tetragonal VTiHf₂N₄ in P4mm, -3.6% axial strain in the [100] direction
functional: revTPSS
DOS within ~0.2 eV of EF: 0.488 states/eV per atom

tetragonal AlTlHfP₂ in P-4m2, same cell size and shape as HfTlAlAs₂
functional: r²SCAN+rVV10
remark: doubtful: the k-mesh, or the interpolation on it, may be too coarse
DOS within ~0.2 eV of EF: 0.675 states/eV per atom

orthorhombic FePt₃ in Cmmm, under biaxial strain of +4.5% in the (001) plane, other dimensions fixed
functional: DFT-PBEsol
DOS within ~0.2 eV of EF: 1.107 states/eV per atom
spin polarisation in the vicinity of the Fermi level: -37.25 %
largest single-site spin moment (m_max): 3.204 μ_B
E_strain: 93.74 meV per atom
average in-plane stress (tensile positive): 20.64 GPa
measured: unstrained FePt3 (Pm-3m): ordered moment = 3.3 μB (for Fe)

monoclinic PdPtGeSi in P2₁/m, +1% isotropic strain within the (100) plane
functional: TPSS
DOS within ~0.2 eV of EF: 0.283 states/eV per atom
E_strain: 2.210 meV per atom
average in-plane stress (tensile positive): 2.272 GPa

NbMoS3Se in P3m1, +0.5% uniaxial strain along [1-100]
functional: DFT-PBE
DOS within ~0.2 eV of EF: 0.447 states/eV per atom

Ta2Nb3N5 in P-6m2
functional: rSCAN
DOS within ~0.2 eV of EF: 0.050 states/eV per atom

δ′-NbN in P63/mmc
functional: WC
DOS within ~0.2 eV of EF: 0.319 states/eV per atom
mean carrier speed at the Fermi energy: 4.097 10⁵ m/s

rhombohedral Sn₂CdTlBa₄ in R-3m, same cell size and shape as Ba₄HgCdSn₂
functional: DFT-PBE
DOS within ~0.2 eV of EF: 0.728 states/eV per atom